Computed values

## ordered LaSe0.5S1.5 (space group No. 44)
r2SCAN results
mean atomic volume: 27 Å³ per atom